When Cd2ZnSSe2 (space group Cmc2_1, no. 36) (-2.4% axial strain in the [100] direction) is calculated with PET-OMat-S (machine-learned potential), the V/N is 26 Å^3/atom.

When CaTaN2 (space group I4_1/amd, no. 141) is calculated with HSE12s, the D(E) averaged from about 0.2 eV below to about 0.2 eV above E_F is 0.263 states/eV per atom.

When La2Fe2Ag (space group Cmmm, no. 65) is calculated with PBEsol+DMFT, the calculated energy band gap is 0.0 eV.

When CsBiSSe (space group R3m, no. 160) ((0001)-plane biaxial strain: +1.6%, cell clamped out of plane) is calculated with r²SCAN, the calculated energy band gap is 1.3 eV.